Relaxed structures from a DFT study of the reaction Cl* + SiMe3* → SiMe3Cl (ligand's removal by a reducing agent's fragment; following SiMe3Cl → SiMe3* + Cl*; the grafted Si is bonded to three Ta of the surface) on bare Ta(110)

They can include metastable forms and reference structures, such as a clean host or a free molecule. Learned potentials proposed many of the starting structures, and made any amorphous part.

A slab (C3ClH9SiTa64), relaxed in r2SCAN+rVV10 with the first 32 atoms held:
78
Lattice="11.4097 0 0 -3.8032 10.7572 0 0 0 25" pbc="T T F"
Ta 0.951 1.345 6
Ta 3.803 1.345 6
Ta 6.656 1.345 6
Ta 9.508 1.345 6
Ta 0 4.034 6
Ta 2.852 4.034 6
Ta 5.705 4.034 6
Ta 8.557 4.034 6
Ta -0.951 6.723 6
Ta 1.902 6.723 6
Ta 4.754 6.723 6
Ta 7.606 6.723 6
Ta -1.902 9.412 6
Ta 0.951 9.412 6
Ta 3.803 9.412 6
Ta 6.656 9.412 6
Ta 0 0 8.329
Ta 2.852 0 8.329
Ta 5.705 0 8.329
Ta 8.557 0 8.329
Ta -0.951 2.689 8.329
Ta 1.902 2.689 8.329
Ta 4.754 2.689 8.329
Ta 7.606 2.689 8.329
Ta -1.902 5.379 8.329
Ta 0.951 5.379 8.329
Ta 3.803 5.379 8.329
Ta 6.656 5.379 8.329
Ta -2.852 8.068 8.329
Ta 0 8.068 8.329
Ta 2.852 8.068 8.329
Ta 5.705 8.068 8.329
Ta 9.514 1.342 10.624
Ta 6.661 1.351 10.632
Ta 0.004 4.029 10.634
Ta 5.705 4.032 10.646
Ta -0.954 6.714 10.619
Ta 7.61 6.721 10.63
Ta -1.898 9.409 10.642
Ta 3.816 9.397 10.646
Ta 6.659 9.411 10.638
Ta 3.802 1.343 10.66
Ta 0.953 1.355 10.651
Ta 2.844 4.039 10.686
Ta 8.56 4.033 10.657
Ta 1.918 6.723 10.654
Ta 4.756 6.709 10.65
Ta 0.956 9.408 10.702
Ta 0.003 0.024 12.866
Ta 4.817 2.642 12.857
Ta -0.95 2.685 12.866
Ta 7.626 2.653 12.899
Ta 1.004 5.337 12.87
Ta -1.898 5.415 12.883
Ta 6.711 5.357 12.861
Ta -0.083 8.002 12.934
Ta 2.905 8.041 12.919
Ta 5.7 8.038 12.868
Ta 8.551 8.068 12.883
Ta 4.782 10.745 12.866
Ta -0.972 10.752 12.851
Ta 5.782 0.057 12.951
Ta 1.865 2.675 13.062
Ta 3.828 5.412 13.062
Cl 1.298 9.126 14.749
H 2.118 1.755 15.009
H 4.797 5.43 15.004
Si 2.242 4.478 15.161
C 2.202 2.629 15.712
C 3.984 5.104 15.707
H 3.117 2.412 16.268
H 4.47 4.313 16.284
H 0.059 4.958 16.282
H 3.84 5.979 16.344
H 1.08 6.401 16.275
H 1.339 2.498 16.369
C 1.082 5.317 16.399
H 1.42 5.086 17.415

A slab (C3ClH9SiTa64), relaxed in r2SCAN+rVV10 with the first 32 atoms held:
78
Lattice="11.4097 0 0 -3.8032 10.7572 0 0 0 25" pbc="T T F"
Ta 0.951 1.345 6
Ta 3.803 1.345 6
Ta 6.656 1.345 6
Ta 9.508 1.345 6
Ta 0 4.034 6
Ta 2.852 4.034 6
Ta 5.705 4.034 6
Ta 8.557 4.034 6
Ta -0.951 6.723 6
Ta 1.902 6.723 6
Ta 4.754 6.723 6
Ta 7.606 6.723 6
Ta -1.902 9.412 6
Ta 0.951 9.412 6
Ta 3.803 9.412 6
Ta 6.656 9.412 6
Ta 0 0 8.329
Ta 2.852 0 8.329
Ta 5.705 0 8.329
Ta 8.557 0 8.329
Ta -0.951 2.689 8.329
Ta 1.902 2.689 8.329
Ta 4.754 2.689 8.329
Ta 7.606 2.689 8.329
Ta -1.902 5.379 8.329
Ta 0.951 5.379 8.329
Ta 3.803 5.379 8.329
Ta 6.656 5.379 8.329
Ta -2.852 8.068 8.329
Ta 0 8.068 8.329
Ta 2.852 8.068 8.329
Ta 5.705 8.068 8.329
Ta 9.515 1.341 10.626
Ta 0.953 1.356 10.649
Ta 6.663 1.352 10.631
Ta 0.005 4.03 10.634
Ta 5.705 4.03 10.649
Ta -0.957 6.713 10.618
Ta 4.756 6.709 10.65
Ta 7.609 6.721 10.63
Ta -1.898 9.41 10.642
Ta 3.816 9.396 10.646
Ta 6.659 9.412 10.638
Ta 3.805 1.342 10.66
Ta 2.846 4.038 10.685
Ta 8.56 4.033 10.657
Ta 1.919 6.722 10.653
Ta 0.956 9.408 10.701
Ta 0.004 0.028 12.868
Ta 5.786 0.057 12.947
Ta 4.819 2.643 12.856
Ta -0.943 2.686 12.868
Ta 7.626 2.653 12.898
Ta 1.003 5.334 12.869
Ta -1.9 5.416 12.885
Ta 6.712 5.358 12.861
Ta -0.083 8 12.929
Ta 2.904 8.038 12.92
Ta 5.701 8.038 12.866
Ta 8.552 8.072 12.883
Ta -0.968 10.749 12.853
Ta 4.785 10.742 12.865
Ta 1.865 2.671 13.055
Ta 3.83 5.413 13.062
Cl 1.288 9.132 14.744
H 2.1 1.759 15.014
H 4.794 5.433 15.009
Si 2.243 4.474 15.158
C 2.261 2.626 15.711
C 3.963 5.151 15.71
H 3.219 2.401 16.186
H 0.963 6.363 16.212
H 4.437 4.396 16.342
H 0.043 4.858 16.274
H 3.799 6.058 16.294
H 1.456 2.495 16.438
C 1.041 5.286 16.374
H 1.396 5.113 17.396

A slab (C3ClH9SiTa64), relaxed in r2SCAN+rVV10 with the first 32 atoms held:
78
Lattice="11.4097 0 0 -3.8032 10.7572 0 0 0 25" pbc="T T F"
Ta 0.951 1.345 6
Ta 3.803 1.345 6
Ta 6.656 1.345 6
Ta 9.508 1.345 6
Ta 0 4.034 6
Ta 2.852 4.034 6
Ta 5.705 4.034 6
Ta 8.557 4.034 6
Ta -0.951 6.723 6
Ta 1.902 6.723 6
Ta 4.754 6.723 6
Ta 7.606 6.723 6
Ta -1.902 9.412 6
Ta 0.951 9.412 6
Ta 3.803 9.412 6
Ta 6.656 9.412 6
Ta 0 0 8.329
Ta 2.852 0 8.329
Ta 5.705 0 8.329
Ta 8.557 0 8.329
Ta -0.951 2.689 8.329
Ta 1.902 2.689 8.329
Ta 4.754 2.689 8.329
Ta 7.606 2.689 8.329
Ta -1.902 5.379 8.329
Ta 0.951 5.379 8.329
Ta 3.803 5.379 8.329
Ta 6.656 5.379 8.329
Ta -2.852 8.068 8.329
Ta 0 8.068 8.329
Ta 2.852 8.068 8.329
Ta 5.705 8.068 8.329
Ta 0.945 1.349 10.642
Ta 3.804 1.342 10.648
Ta 6.652 1.334 10.645
Ta 9.509 1.35 10.627
Ta -0.005 4.035 10.636
Ta 2.849 4.04 10.635
Ta 5.709 4.024 10.637
Ta 8.555 4.031 10.629
Ta -0.945 6.729 10.649
Ta 1.894 6.726 10.643
Ta 7.623 6.71 10.63
Ta 6.666 9.402 10.648
Ta 4.764 6.716 10.653
Ta -1.882 9.413 10.66
Ta 0.954 9.42 10.692
Ta 3.797 9.409 10.71
Ta 11.365 0.019 12.848
Ta 8.615 0.051 12.938
Ta 4.727 2.693 12.878
Ta 7.595 2.672 12.863
Ta 10.419 2.697 12.886
Ta 1.849 2.752 12.873
Ta 3.841 5.335 12.873
Ta -1.882 5.369 12.865
Ta 0.96 5.369 12.869
Ta 6.697 5.359 12.883
Ta -2.819 8.038 12.865
Ta 2.855 7.981 12.94
Ta 5.81 8.004 12.905
Ta 2.827 0.04 12.963
Ta 5.66 0.043 12.967
Ta 0.014 8.065 13.031
Cl 4.299 9.063 14.739
H 1.863 0.539 14.907
Si 0.315 9.904 15.12
H -0.094 7.284 15.172
H 6.358 0.435 15.376
C 2.526 0.052 15.679
C 0.215 8.132 15.828
C 5.567 0.001 16.01
H 1.182 7.842 16.24
H -1.941 10.112 16.193
H 2.782 0.885 16.339
H 5.17 0.848 16.572
H -0.54 8.116 16.619
H 2.258 10.066 16.694

A slab (C3ClH9SiTa64), relaxed in r2SCAN+rVV10 with the first 32 atoms held:
78
Lattice="11.4097 0 0 -3.8032 10.7572 0 0 0 25" pbc="T T F"
Ta 0.951 1.345 6
Ta 3.803 1.345 6
Ta 6.656 1.345 6
Ta 9.508 1.345 6
Ta 0 4.034 6
Ta 2.852 4.034 6
Ta 5.705 4.034 6
Ta 8.557 4.034 6
Ta -0.951 6.723 6
Ta 1.902 6.723 6
Ta 4.754 6.723 6
Ta 7.606 6.723 6
Ta -1.902 9.412 6
Ta 0.951 9.412 6
Ta 3.803 9.412 6
Ta 6.656 9.412 6
Ta 0 0 8.329
Ta 2.852 0 8.329
Ta 5.705 0 8.329
Ta 8.557 0 8.329
Ta -0.951 2.689 8.329
Ta 1.902 2.689 8.329
Ta 4.754 2.689 8.329
Ta 7.606 2.689 8.329
Ta -1.902 5.379 8.329
Ta 0.951 5.379 8.329
Ta 3.803 5.379 8.329
Ta 6.656 5.379 8.329
Ta -2.852 8.068 8.329
Ta 0 8.068 8.329
Ta 2.852 8.068 8.329
Ta 5.705 8.068 8.329
Ta 3.795 1.341 10.643
Ta 6.667 1.35 10.629
Ta 9.515 1.339 10.629
Ta 0.943 1.35 10.63
Ta 0.007 4.029 10.629
Ta 5.708 4.031 10.643
Ta -0.952 6.711 10.629
Ta 7.61 6.721 10.643
Ta -1.901 9.421 10.643
Ta 2.856 4.046 10.656
Ta 8.561 4.032 10.654
Ta 1.908 6.723 10.656
Ta 4.753 6.724 10.673
Ta 0.953 9.411 10.692
Ta 3.807 9.406 10.656
Ta 6.646 9.405 10.656
Ta 4.758 2.672 12.838
Ta 6.732 5.324 12.844
Ta -2.835 8.07 12.837
Ta 2.806 0.032 12.913
Ta 11.396 0.027 12.863
Ta 5.75 0.08 12.932
Ta 7.636 2.644 12.896
Ta 1.872 2.693 12.863
Ta 10.457 2.69 12.883
Ta -1.85 5.364 12.896
Ta 0.96 5.375 12.881
Ta -0.062 7.997 12.933
Ta 2.919 8.021 12.913
Ta 4.76 10.751 12.881
Ta 3.804 5.378 13.047
Ta 5.706 8.068 13.047
Cl 0.605 9.656 14.73
H 4.113 4.409 14.974
H 6.729 8.1 14.967
Si 4.191 7.125 15.175
C 4.164 5.268 15.695
C 5.937 7.763 15.69
H 6.439 6.97 16.249
H 3.295 5.109 16.337
H 5.076 5.059 16.26
H 5.802 8.633 16.335
H 2.046 7.562 16.397
H 3.072 9.009 16.392
C 3.073 7.922 16.477
H 3.454 7.654 17.468
